{"compound": "CoAuCu2Sn4", "space_group": "P2/m, No. 10", "method": "GGA-PBE", "remark": "doubtful: it includes the strain energy of another functional's geometry", "heat of formation [eV atom⁻¹]": -0.03}
{"compound": "W3O5Se4", "space_group": "Amm2, No. 38", "method": "GGA-PBE", "remark": "doubtful: it includes the strain energy of another functional's geometry", "heat of formation [eV atom⁻¹]": -1.10}
{"compound": "YLuF6", "space_group": "P2/m, No. 10", "method": "PET-MAD-S 1.6 (machine-learned potential)", "heat of formation [eV atom⁻¹]": -4.40}
{"compound": "SnWTe8", "space_group": "P422, No. 89", "method": "GGA-PBEsol", "heat of formation [eV atom⁻¹]": 0.05}
{"compound": "AgCu2Ga", "space_group": "F-43m, No. 216", "method": "MACE-MPA-0 (machine-learned potential)", "heat of formation [eV atom⁻¹]": 0.02}
{"compound": "CoGe", "space_group": "F-43m, No. 216", "method": "GGA-PBEsol", "heat of formation [eV atom⁻¹]": 0.51}
{"compound": "half-Heusler TiNiGe", "method": "DFT-LDA", "heat of formation [eV atom⁻¹]": -0.75}
{"compound": "CaHfO2F2", "space_group": "R3m, No. 160", "method": "GGA-PBEsol", "heat of formation [eV atom⁻¹]": -3.66}
{"compound": "Y4P2Se3", "space_group": "P-6m2, No. 187", "method": "MACE-MPA-0 (machine-learned potential)", "heat of formation [eV atom⁻¹]": -1.33}
{"compound": "TaWS2Se2", "space_group": "P-6m2, No. 187", "method": "revTPSS", "remark": "doubtful: it includes the strain energy of another functional's geometry", "heat of formation [eV atom⁻¹]": -0.77}
{"compound": "Hf3Nb3CN5", "space_group": "P4mm, No. 99", "method": "AM05", "remark": "doubtful: it includes the strain energy of another functional's geometry", "heat of formation [eV atom⁻¹]": -1.53}
{"compound": "TiFeCoCu", "space_group": "P4mm", "method": "GGA-PBE", "heat of formation [eV atom⁻¹]": -0.07}
{"compound": "Ag2GeO2", "space_group": "C2/c, No. 15", "method": "GGA-PBE", "heat of formation [eV atom⁻¹]": -0.53}
{"compound": "MoC2", "space_group": "P6_222, No. 180", "method": "GGA-PBEsol", "heat of formation [eV atom⁻¹]": 1.13}
{"compound": "Ge2SnN4", "space_group": "Cc", "method": "PET-OMat-S (machine-learned potential)", "heat of formation [eV atom⁻¹]": 0.11}
{"compound": "NbCu", "space_group": "P4/mmm, No. 123", "method": "GGA-PBEsol", "heat of formation [eV atom⁻¹]": 0.09}
{"compound": "NiBrI", "space_group": "R3m", "method": "MACE-MPA-0+D3(BJ) (machine-learned potential)", "heat of formation [eV atom⁻¹]": -0.51}
{"compound": "Ge2SbScS5", "space_group": "P3m1, No. 156", "method": "vdW-DF-C09", "heat of formation [eV atom⁻¹]": -0.93}
{"compound": "NiNbSi2", "space_group": "Pmmm, No. 47", "method": "GGA-PBEsol", "heat of formation [eV atom⁻¹]": -0.44}
{"compound": "Pd4VSi", "space_group": "Pmmn", "method": "GGA-PBE", "remark": "not the ground state", "heat of formation [eV atom⁻¹]": -0.31}
{"compound": "ordered Ga1.5Al0.5O3", "space_group": "Cm, No. 8", "method": "r²SCAN", "remark": "doubtful: it includes the strain energy of another functional's geometry", "heat of formation [eV atom⁻¹]": -2.33}
{"compound": "ZrFe2C", "space_group": "Fm-3m, No. 225", "method": "r²SCAN", "remark": "doubtful: it includes the strain energy of another functional's geometry", "heat of formation [eV atom⁻¹]": 1.02}
{"compound": "YGaAlN3", "space_group": "C2/m, No. 12", "method": "GGA-PBE", "remark": "doubtful: it includes the strain energy of another functional's geometry", "heat of formation [eV atom⁻¹]": -1.00}
{"compound": "CdSn5O6", "space_group": "Cm, No. 8", "method": "GGA-PBE", "heat of formation [eV atom⁻¹]": -1.22}